Task: estimate the r2SCAN meta-GGA result for LiSn$_4$Se$_8$ (F$\bar{4}$3m).
Answer: volume 26 Å³ per atom

Q: What does r2SCAN meta-GGA give for MgCoF$_6$ (R$\bar{3}$)?
A: The free path beyond which half of the heat is carried at 300 K by the Boltzmann equation in r2SCAN is 13.6 nm and the share of the heat-carrying phonons' scattering that is by four-phonon collisions at 300 K by the Boltzmann equation in r2SCAN is 15.1 %.

Task: estimate the r2SCAN meta-GGA result for the (001) facet of Hf$_2$CuSi$_2$ (C2/m).
Answer: surface energy 1.9 J/m²

Q: What does isotropic Eliashberg theory in r2SCAN give for LiSc$_4$Al$_3$ (R$\bar{3}$m)?
A: The superconducting temperature by isotropic Eliashberg theory is 0.0 K.

Task: estimate the r2SCAN meta-GGA result for the (110) facet of tetragonal garnet calcium metagermanate.
Answer: surface energy 1.5 J/m²

Task: estimate the r2SCAN+U+rVV10 result for Cu$_3$(OH)$_2$F$_4$ (P2$_1$/c).
Answer: largest atomic moment 0.77 μB, magnetisation 0.00 T and lead of parallel spins over the best other order -6 meV per magnetic atom

Q: What does r2SCAN meta-GGA give for Fe$_5$Ni$_3$ (Cmmm)?
A: The volume is 11 Å³ per atom.

Q: What does r2SCAN meta-GGA give for La$_4$Cu$_3$Bi$_8$ (P$\bar{4}$m2)?
A: The width of the hyperbolic range of photon energy is 0.00 eV, the chroma C* is 4, the lightness L* is 73.6, the redness a* is 1, the yellowness b* is -4 and the least plasma energy over polarisations is 1.26 eV.

Q: What does r2SCAN meta-GGA give for wurtzite-stannite CZGeS (Pmn2$_1$)?
A: The calculated Kane energy of the transition across the least direct gap is 0.87 eV.

Task: estimate the r2SCAN meta-GGA result for BaPd3Sn (Imma).
Answer: bulk modulus 69 GPa

Q: What does r2SCAN meta-GGA give for HfZrO (P2$_1$/c)?
A: The product of λ and the phonons' mean square energy in r2SCAN is 172 meV², the logarithmic mean energy of the phonons that couple in r2SCAN is 19.9 meV and the depairing current density without defects is 0.00 MA/cm².

Task: estimate the BSE on r2SCAN result for beryllium aluminium oxide (BeAl$_2$O$_4$) (Pnma).
Answer: linear dichroism of the Be K edge 22.48 Mb and depth of the Be K edge's first peak under the conduction band by the Bethe-Salpeter equation 0.7 eV

Q: What does r2SCAN meta-GGA give for Mg$_2$OSe (Pmmn)?
A: The energy of formation is -2.2 eV per atom.

Task: estimate the the Boltzmann equation for a metal (r2SCAN, scaled by Ziman's formula, with PBEsol's spin-orbit correction) result for ScHf4N5 (I4/m).
Answer: phonon-limited resistivity at 77 K by Ziman's formula in r2SCAN, with any correction for spin-orbit coupling 1.64 μΩ cm

Task: estimate the TASK result for tristrontium aluminate (Sr$_3$Al$_2$O$_6$) (I4/mmm).
Answer: calculated band gap 3.8 eV
Experimentally, Sr3Al2O6 (Pa-3) has a band gap of 6.3 eV.

Q: What does r2SCAN meta-GGA give for Sr2YTaO6 (P21/c)?
A: The bulk modulus is 150 GPa.